DFT results

Q: What does PBEsol give for BaHBrCl (Pm)?
A: The volume is 25.8 Å³ per atom.

Q: What does MACE-MPA-0 (machine-learned potential) give for SrNiRuGe₂ (I4̄m2) ((001) in-plane biaxial strain of +1.5%)?
A: The volume is 19.3 Å³ per atom.